Formula, Space group, Case, Method, Site-averaged oxygen 1s XPS binding energy calculated with a core hole [eV], Range of O 1s core-level binding energies across sites [eV]
bixbyite gallium(III) oxide, -, element: O, "r²SCAN, with a core hole", 528.34, 0.00
Ba₄V₂O₈Te, "C2/m, No. 12", element: O, "r²SCAN, with a core hole", 529.95, 0.28
potassium dititanate, "Pbam, No. 55", element: O, "r²SCAN, with a core hole", 528.09, 0.41